Calculated properties

crystal  space group  case  method  remark  result  measured
TaAs  I4₁md  (110) facet, 7.3 Å slab  DFT-PBEsol  -  γ_surf 2.19 J/m2  -
ordered Ge₀.₅Si₀.₅O₂  I4̄  antimony replacing germanium (Sb_Ge), substitution level 1/5  HSE06@PBE  -  theoretical maximum bandgap in the neighbourhood of the Fermi energy 2.544 eV; theoretical HOMO-LUMO gap 1.870 eV; net spin magnetic moment per cell 1 μ_B; highest spin magnetic moment among all atomic sites 0.209 μ_B  -
CoCuAs₄  P1̄  (110) facet, 11.6 Å slab  DFT-PBE  -  mean nearest-neighbor separation 2.366 Å; height difference between the highest and lowest nuclei in the film 9.213 Å; minimum nearest-neighbour distance 2.274 Å  -
ordered Na₀.₅Li₀.₅NbO₃  R3  nitrogen replacing oxygen (N_O) (4-fold site), substitution level 1/24  r2SCAN0  -  theoretical HOMO-LUMO gap 3.157 eV; net spin magnetic moment per cell 1 μ_B; highest spin magnetic moment among all atomic sites 0.655 μ_B  -
Ti₂NbWCo₈  Pmm2  neutral missing titanium atom (v_Ti) (next to 12 Co, 2 Ti and 2 W), 24-atom supercell  DFT-PBEsol  -  average outward displacement of the defect's nearest neighbors -0.039 Å; maximum host-atom displacement 0.309 Å  -
CuAl3  Pm-3m  (111) surface, 9.0 Å film  DFT-PBEsol  -  γ_surf 0.89 J/m2  -
ordered In₀.₂₅Ga₀.₇₅As₀.₅Sb₀.₅  P3m1  -  DFT-PBE  -  ΔE_f -0.16 eV atom⁻¹  -
BaN₂  C2/c  -  DFT-PBE  doubtful: it includes the strain energy of another functional's geometry  ΔE_f -0.53 eV atom⁻¹  formation enthalpy = -41 kcal/mol (298 K)
SrSi2  P4132  Ge substituting for Si, 6.25% Ge  AM05  -  theoretical HOMO-LUMO gap 0.076 eV  -
GaBP2  R3m  (11-20) surface, 3.5 Å film  MACE-MPA-0 (machine-learned potential)  -  γ_surf 0.48 J/m2  -
BAlAsSb  Pmm2  neutral missing arsenic atom (v_As), 32-atom simulation cell, with respect to the elemental phases  DFT-PBEsol  -  formation enthalpy 0.63 eV  -
GaAl4PAs4  R3m  neutral Ga-on-P antisite, 40-atom cell, from the pure elements  DFT-PBE  doubtful  formation enthalpy 3.11 eV  -